Simulation summary

According to r2SCAN+U, Ba$_{3}$WO$_{6}$ in I4$_{1}$/a has a shear modulus of 41 GPa and a Young's modulus of 108 GPa.